## Sr4Te3Cl2 (P-3m1)
vdW-DF-cx results
theoretical density: 4.26 g/cm^3
energy above the convex hull of competing phases: 39 meV/atom

## InGaTe2 (C2/c)
r2SCAN+rVV10 results
theoretical density: 5.52 g/cm^3
energy above the convex hull of competing phases: 18 meV/atom
energy of cohesion: 3.08 eV/atom

## CsY4Ge5 (Cmcm)
DFT (r2SCAN) results
theoretical density: 5.00 g/cm^3
energy of cohesion: 4.46 eV/atom
DOS at E_F: 0.495 per eV per atom

## Sr16Hf7TeO32 (P1)
PBE0 results
theoretical density: 6.35 g/cm^3
energy above the convex hull of competing phases: 52 meV/atom

## RuBO3 (R-3c)
DFT (r2SCAN) results
theoretical density: 5.79 g/cm^3
energy above the convex hull of competing phases: 57 meV/atom
energy of cohesion: 5.95 eV/atom

## Ti6Pt7Ge7 (R3)
DFT (r2SCAN) results
theoretical density: 9.87 g/cm^3
energy above the convex hull of competing phases: 123 meV/atom
energy of cohesion: 5.55 eV/atom
DOS at E_F: 0.31 per eV per atom

## Ti5N6 (Cmmm)
DFT (r2SCAN) results
theoretical density: 4.89 g/cm^3
energy above the convex hull of competing phases: 52 meV/atom
energy of cohesion: 6.50 eV/atom
DOS at E_F: 0.23 per eV per atom

## Sr6BeTh6F30 (R-3)
r2SCAN+rVV10 results
theoretical density: 6.55 g/cm^3
energy above the convex hull of competing phases: 37 meV/atom
energy of cohesion: 5.98 eV/atom

## Bi3Fe5O12 (Ia-3d)
DFT (r2SCAN) results
theoretical density: 7.30 g/cm^3
energy above the convex hull of competing phases: 4 meV/atom
energy of cohesion: 4.75 eV/atom

## Li2GaRhTi2O8 (P43212)
DFT (r2SCAN) results
theoretical density: 4.70 g/cm^3
energy above the convex hull of competing phases: 19 meV/atom
energy of cohesion: 5.58 eV/atom

## TiSn2O4 (Pbam)
r2SCAN+rVV10 results
theoretical density: 5.50 g/cm^3
energy of cohesion: 5.58 eV/atom

## Ba2Ga2O5 (Imma)
r2SCAN+U results
theoretical density: 6.31 g/cm^3